Calculated properties

Formula, Space group, Case, Theory, Remark, Result
Ga2Si, C2/m, on the lattice of Ga2Al, PBEsol, doubtful, average nearest-neighbor distance 2.706 Å
B5P2As2Sb, R3m, -, PET-MAD-S 1.6 (machine-learned potential), -, mean atomic volume 13.7 A^3/atom